ordered Ba0.2Ca0.8O (C2/m) | LDA | conduction-band effective mass: 0.53 m_e